We ran r2SCAN+rVV10 on rescaled PBEsol geometries on a (3 1 2)-oriented surface of W (Im-3m) (unreconstructed (211) vicinal) (remark: not checked against measurements) and found that its work function is 4.54 eV. Measurements on W (bcc, Im-3m) find a work function of 4.5 eV.
When a (1 3 2)-oriented surface of Ni (Fm-3m) (unreconstructed (111) vicinal) is calculated with LDA on rescaled PBEsol geometries (remark: not checked against measurements), the work function is 5.01 eV. Experiment gives Ni (A1 (fcc), Fm-3m) a work function of 5.01 eV (photoelectric emission).
When a (1 0 1)-oriented surface of ZrSi2 (Cmcm) (C49 structure, axes c < a < b, 13.0 Å slab, relaxed in the 1×1 cell, a cut that shares one atomic plane's atoms between the two sides, with Si outermost on one side and Zr and Si on the other) is calculated with r2SCAN meta-GGA (remark: may depend on the slab's thickness), the work function (on the side cut with Si outermost) is 4.12 eV and the work function (on the side cut with Zr and Si outermost) is 3.94 eV.
We ran RPBE on rescaled PBEsol geometries on a (3 3 5)-oriented surface of TiN (Fm-3m) (unreconstructed, vicinal to (111) with Ti termination, second-lowest PBEsol edge termination at midpoint chemical potentials, Ti the least coordinated atom (3 neighbours), edge N-rich by 0.33 atoms per period relative to crystal and terraces) (remark: not checked against measurements) and found that its work function is 3.93 eV. In the lab, TiN (Fm-3m) shows a work function of 3.75 eV.